Simulation summary

F_O in a-InGaZnO4, at an O site originally bonded to Ga at 1.81 Å, Zn at 2.00 Å, In at 2.10 Å / HSE06 (remark: a learned potential made the glass; not checked against measurements; one site in one model; includes a lasting rearrangement of the glass) / (+/−) transition level below the conduction band -0.82 eV